Q: What does r²SCAN give for AlB3Sb2As2 [Pm]?
A: The mean separation ⟨d⟩ between boron and its 4 closest neighbors is 2.251 Å and the mean separation ⟨d⟩ between aluminum and its 4 closest neighbors is 2.430 Å.

Q: What does PBEsol give for BIn2N3 [Cmc21]?
A: The mean separation ⟨d⟩ between boron and its 4 closest neighbors is 1.611 Å.

Task: estimate the PBEsol result for In2B3AlAs6 [Cm].
Answer: mean separation ⟨d⟩ between boron and its 4 closest neighbors 2.159 Å